Computed values

| Compound | System | Functional | Remark | Result |
|---|---|---|---|---|
| amorphous InGaZnO4 of low density (5.24 g/cm³) | O atom (bonded to 1 In, 1 Ga and 1 Zn; to 1 In, 1 Ga and 2 Zn without the defect; 3.37 Å from the defect) at an O vacancy holding two H (charge +2; as one H on metal and a hydroxyl; the missing O was bonded to 2 In and 1 Ga; nearest metals Ga at 1.8 Å, In at 2.3 Å, In at 2.4 Å, Ga at 3.2 Å and In at 3.4 Å) | LAK on r²SCAN geometries | such values missed their lab check; a learned potential made the glass | C_Q (e²qQ/h) of ¹⁷O 3.30 MHz |
| amorphous phase of In-Ga-Zn-O with 1:3:2 cation stoichiometry | O atom (bonded to 2 In and 2 Ga; 2.34 Å from the defect) at an O vacancy holding one H (charge +1; as H on metal; the missing O was bonded to 1 In, 1 Ga and 2 Zn; nearest metals Ga at 1.7 Å, Zn at 2.1 Å, Zn at 2.3 Å, In at 2.8 Å and Ga at 3.5 Å) | r²SCAN | such values missed their lab check; a learned potential made the glass | C_Q (e²qQ/h) of ¹⁷O 1.19 MHz; EFG tensor asymmetry 0.76 |